DFT results

We ran DFT-HSE06 on a Cu interstitial defect paired with a S dopant on an O site (Cu_i–S_O) in monoclinic HfO2 (space group P21/c, monoclinic) (charge 0, spin 1/2, on the O site with 3 Hf at a mean 2.08 Å, about C1 symmetry, nucleus: Hf with 7 O at 2.03 to 2.29 Å, 4.4 Å from the atom with the most spin) (remark: hardly checked against measurements for such a metal; this charge is never the stable one; the orbital term is left out, and may be large; the isotropic part lacks core polarization) and found that its principal ¹⁷⁷Hf hyperfine value (smallest in size) is 40.3 MHz, its principal ¹⁷⁷Hf hyperfine value (middle in size) is 40.9 MHz and its principal ¹⁷⁷Hf hyperfine value (largest in size) is 44.2 MHz.